Simulation summary

Formula & Symmetry & System & Method & Remark & Isotropic component of the ¹⁷⁷Hf hyperfine tensor [MHz] & Axial part (A∥ − A$_{iso}$)/2 of the ¹⁷⁷Hf hyperfine tensor [MHz] \\
\hline
hafnia & Pca2$_{1}$ & F–C defect pair (F$_{O}$–C$_{O}$), charge 0, spin 1/2, on the O site with 3 Hf at a mean 2.10 Å and the O site with 4 Hf at a mean 2.18 Å, about C1 symmetry, nucleus: Hf with 6 O at 2.07 to 2.30 Å and 1 C at 2.23 Å, 2.23 Å from the atom with the most spin & HSE06 & this charge is never the stable one; the electron may be partly the host's own; the isotropic part lacks core polarization & 89.6 & 13.2 \\